Computed values

Formula; Space group; Case; Method; Remark; Result
W3NbS3Se5; Pm; ε_biax = +1.2% in the (001) plane; PBE+D3(BJ); -; "density of states within about 0.4 eV of the Fermi energy 0.242 states/eV per atom; strain energy per atom 3.943 meV atom⁻¹; mean in-plane normal stress in the tension-positive convention 2.783 GPa"
Ti5Hf3N8; Pmmm; -; DFT-PBE; -; density of states within about 0.4 eV of the Fermi energy 0.422 states/eV per atom
Sn4Ge3Si5; Cm; -; DFT (r2SCAN); -; density of states within about 0.4 eV of the Fermi energy 0.039 states/eV per atom
Sb10Te3; R-3m; -; DFT-PBE; -; density of states within about 0.4 eV of the Fermi energy 0.192 states/eV per atom
ZrMo3Fe3Sn6; Cmm2; -; rSCAN; -; "density of states within about 0.4 eV of the Fermi energy 0.497 states/eV per atom; spin polarization ratio near the Fermi energy -12.57 %; max. atomic spin moment m_s 2.795 Bohr magnetons"
LuLaRu6Si4; P6/mmm; at 4.5 GPa; DFT-PBEsol; -; density of states within about 0.4 eV of the Fermi energy 0.787 states/eV per atom
NiOs3Sb3As5; Pm; ε_biax = -3% in the (001) plane; rev-vdW-DF2; doubtful; density of states within about 0.4 eV of the Fermi energy 0.258 states/eV per atom
Ni2Co3Si10; I4/mmm; -; SCAN; -; density of states within about 0.4 eV of the Fermi energy 0.201 states/eV per atom